DFT results

At the HSE06 level, monoclinic CaGeI₄ in C2/m shows a calculated smallest direct gap of 3.16 eV.